{"compound": "In2Ga3As5", "space_group": "R3m, no. 160", "system": "ε_biax = +3% in the (0001) plane", "method": "PBEsol", "strain-induced change in total energy [meV/atom]": 16.84, "average in-plane normal stress (+ tensile, − compressive) [GPa]": 3.527}
{"compound": "CSi2", "space_group": "C2/m", "system": "-2.4% biaxial strain in the (100) plane", "method": "PBEsol", "remark": "doubtful: it includes the strain energy of another functional's geometry", "strain-induced change in total energy [meV/atom]": 4.309}
{"compound": "6H-SiC", "space_group": "P63mc", "system": "+0.5% uniaxial strain along [11-20]", "method": "MEAM (force field)", "strain-induced change in total energy [meV/atom]": 0.290, "uniaxial stress (tension positive) [GPa]": 1.775}
{"compound": "Mg3N2O8", "space_group": "P21/c, no. 14", "system": "uniaxial [001] strain of +1%", "method": "PET-OMAD-S (machine-learned potential)", "strain-induced change in total energy [meV/atom]": 0.366, "uniaxial stress (tension positive) [GPa]": 1.089}
{"compound": "MgAl", "space_group": "R-3m, no. 166", "system": "uniaxial [1-100] strain of -1%", "method": "MEAM (force field)", "strain-induced change in total energy [meV/atom]": 0.348, "uniaxial stress (tension positive) [GPa]": -0.565}
{"compound": "SiGe", "space_group": "Pmma", "system": "+1.8% shear strain between [010] and [100]", "method": "PBEsol", "strain-induced change in total energy [meV/atom]": 0.919, "τ [GPa]": 0.751}
{"compound": "NiAl7", "space_group": "I4/mmm, no. 139", "system": "ε_biax = +3.6% in the (001) plane", "method": "PBEsol", "remark": "doubtful", "strain-induced change in total energy [meV/atom]": 25.49}
{"compound": "Ti4CoNiCu2", "space_group": "P4mm, no. 99", "system": "ε_biax = +2.4% in the (110) plane", "method": "EAM (force field)", "strain-induced change in total energy [meV/atom]": 10.56, "average in-plane normal stress (+ tensile, − compressive) [GPa]": 4.570}